Task: estimate the PET-OMat-S (machine-learned potential) result for AuRhGeS4 (Imma) (-1.5% biaxial strain in the (100) plane).
Answer: strain energy per atom 4.448 meV/atom and avg. in-plane stress (+ = tension) -2.442 GPa